First-principles data

| Crystal | Case | Theory | Remark | X-ray absorption cross-section σ at O K-edge peak 1 of 3 [Mb] | Oxygen K-edge photoabsorption cross section at peak 2 of 3 [Mb] | Maximum cross-section of the 3rd of 3 peaks in the O K-edge absorption spectrum [Mb] |
|---|---|---|---|---|---|---|
| amorphous InGaZnO₄ with a low mass density of 5.53 g cm⁻³ | O atom (neighbours Ga at 1.87 Å (which has 4 O), In at 2.15 Å (5 O), In at 2.19 Å (5 O); 2.86 Å from the defect) at an O vacancy (charge 0; the missing O was bonded to 3 In; nearest metals In at 1.8 Å, In at 2.3 Å, In at 2.3 Å, Ga at 3.6 Å and Zn at 3.6 Å), 1 eV broadening, energy scale calibrated to ZnO's measured peak | LAK with a full core hole on r2SCAN geometries | not checked against measurements; a learned potential made the glass | 0.90 | 0.70 | 0.65 |